Calculated properties

monoclinic BiSnSe (space group Cm) by r2SCAN+rVV10 => Fermi-level DOS including spin-orbit effects 0.02 per eV per atom
LaAuGe (space group P63mc) by HSE06 => calculated band gap including spin-orbit coupling 0.00 eV
orthorhombic YbIrO3 (space group Cmcm) by r²SCAN => calculated band gap E_g 0.0 eV
monoclinic TaNb2Se4 (space group C2/m) by r²SCAN => worst-axis ρ_0λ 85.9 ×10⁻¹⁶ Ω m²
rhombohedral La6AuN (space group R-3) by r²SCAN => density of electronic states at ε_F 0.69 per eV per atom
NbMo14Cr (space group P4/mmm) by r²SCAN => average Bader charge of Nb 0.69 e, average Bader charge of Mo -0.07 e, average Bader charge of Cr 0.24 e
triclinic Nb2MoO8 (space group P1) by r²SCAN => average Bader charge of Nb 2.88 e, average Bader charge of Mo 2.89 e, average Bader charge of O -1.08 e
La2PtSn3 (space group Cm) by r²SCAN => 5d orbital population per La atom (occupied states) 2.2, normalized first moment of the occupied La 5d projected density of states about E_F -2.17 eV, 4f orbital population per La atom (occupied states) 0.2, normalized first moment of the occupied La 4f projected density of states about E_F -1.59 eV, 5d orbital population per Pt atom (occupied states) 9.0, normalized first moment of the occupied Pt 5d projected density of states about E_F -3.43 eV
hexagonal Sc4GaSiC2 (space group P-6m2) by r²SCAN => bulk elastic modulus 101 GPa
SnGe2Se3 (space group P21/m), 119Sn Mössbauer spectrum by r2SCAN+rVV10 => Sn IS vs. CaSnO3 or SnO2 3.33 mm/s, quadrupole splitting ΔE_Q of Sn 0.99 mm/s, electric field gradient (EFG) V_zz at tin nuclei -11.2 ×10²¹ V/m², EFG asymmetry (Sn) 0.62
orthorhombic bismuth metasilicate (space group Cmc2_1) by r²SCAN => average Bader charge of Bi 2.00 e, average Bader charge of Si 3.32 e, average Bader charge of O -1.46 e
orthorhombic In2GaBr3 (space group Immm) by r2SCAN+rVV10 => average Bader volume of In 31.0 Å³, average Bader volume of Ga 24.5 Å³, average Bader volume of Br 37.7 Å³
La2GeSe (space group C2/c) by r2SCAN+rVV10 => 5d orbital population per La atom (occupied states) 2.0, 4f orbital population per La atom (occupied states) 0.1, normalized first moment of the occupied La 4f projected density of states about E_F -1.42 eV, 4s orbital population per Ge atom (occupied states) 1.4, normalized first moment of the occupied Ge 4s projected density of states about E_F -7.18 eV, 4p orbital population per Ge atom (occupied states) 3.1
RhPdB (space group C2/m) by r²SCAN => volume 12 Å³ per atom
Y2AuSn2 (space group C2/m) by r²SCAN => net μ_spin (SOC) 0.33 μB per formula unit
monoclinic Ni2PdGe2 (space group Pm) by r²SCAN => average Bader charge of Ni -0.07 e, average Bader charge of Pd -0.31 e, average Bader charge of Ge 0.22 e
hexagonal CaIr3Si2 (space group P6/mmm) by r²SCAN => volume 16 Å³ per atom
trigonal Mg2Ga7 (space group P-31m) by r²SCAN => worst-axis ρ_0λ 15.1 ×10⁻¹⁶ Ω m²
orthorhombic La3AmO7 (space group Cmcm) by r²SCAN => E_f -3.4 eV per atom
trigonal ZrMnSb2 (space group P-3m1) by r²SCAN => nearest-neighbour Mn–Sb distance 2.80 Å, nearest-neighbour Zr–Sb distance 2.94 Å
SrRhO3 (space group Cmcm) by r²SCAN => absorption cross section per particle volume (C_abs/V) for a small sphere immersed in water, 400 to 700 nm 9.8 μm²/μm³, absorption cross section per particle volume (C_abs/V) for a small sphere immersed in water, 700 to 1350 nm 3.1 μm²/μm³
schafarzikite-type NiSb2O4, 121Sb Mössbauer effect by r²SCAN => δ_IS (Sb, rel. to InSb) -2.68 mm/s, Sb quadrupole coupling constant 16.76 mm/s, electric field gradient (EFG) V_zz at antimony nuclei -38.2 ×10²¹ V/m², EFG asymmetry (Sb) 0.14
triclinic KHg (space group P-1) by r²SCAN => average Bader volume of K 26.3 Å³, average Bader volume of Hg 48.5 Å³
tetragonal Hf2PdPt9 (space group P4/mmm) by r²SCAN => reflectivity (450 nm) 55 %, reflectivity (550 nm) 62 %, reflectivity (633 nm) 63 %, reflectivity (650 nm) 62 %